Simulation summary

When the Ag$_{Ir}$ defect in tetragonal IrAl$_2$ [P4/mmm] (1/8 substitution) is calculated with PBE, the substitution energy is 2.82 eV.

We ran PBEsol on Cd substituting for Na (site 2 of 3) in Na2TaO3 [C2/m] (1 in 12) and found that its substitution energy is 3.47 eV.